Simulation summary

transition-state theory on r2SCAN+rVV10 run on hydroxylated m-ZrO2(-111) surface (4.5 bridging OH/nm²), bis(ethylcyclopentadienyl)ruthenium adsorbed on a full inhibitor layer of (dimethylamino)trimethylsilane (bound by SiMe3(NMe2) + H* → SiC3H9* + C2H7N; 3.0 per nm²), in-plane cell area 1.33 nm² (remark: not checked against measurements; with estimated vibrations) finished: log10 of the rate constant of molecular desorption in s⁻¹ (150 °C) = 12.5
transition-state theory on optB88-vdW//r2SCAN+rVV10 run on bare Cu(111), (cyclopentadienyl)tris(dimethylamido)hafnium adsorbed on a full inhibitor layer of ethanol (bound by EtOH → C2H5O* + ½ H2; 4.7 per nm²), 1.48 nm² cell (remark: not checked against measurements; with estimated vibrations) finished: log10 of the rate constant of molecular desorption in s⁻¹ (150 °C) = 11.1, log10 of the rate constant of molecular desorption in s⁻¹ (250 °C) = 12.6